Crystal & Symmetry & Theory & Remark & Enthalpy of formation [eV atom⁻¹] \\
\hline
KNa2VSe4 & I-42m & rSCAN & doubtful: it includes the strain energy of another functional's geometry & -1.11 \\
NbSn2S3Te2Se & Cm & MS0 & doubtful: it includes the strain energy of another functional's geometry & -0.39 \\
KYIn2I6 & R3, #146 & DFT (r2SCAN) & - & -1.34 \\
CrRu8 & I4/mmm, #139 & hybrid DFT (HSE06) & - & 0.29 \\
CoAu2In2 & P3m1, #156 & PET-OMat-S (machine-learned potential) & - & -0.02 \\
SrPdTl & P-62m, #189 & PET-OMat-S (machine-learned potential) & - & -0.55 \\
NbIr2Rh & Cmcm, #63 & DFT (PBEsol) & - & -0.61 \\
Ti2V2C3 & R3m, #160 & RPA@r²SCAN & doubtful: it includes the strain energy of another functional's geometry & -0.60 \\